First-principles data

Formula, Space group, Method, Remark, "Energy of mixing ΔE_mix (reference states: HfSnS4 and HfSnTe4, both in space group C2/m) [meV/atom]"
Hf2Sn2Te5S3, "P1, No. 1", PET-OMat-S (machine-learned potential), doubtful: it includes the strain energy of another functional's geometry, 3.771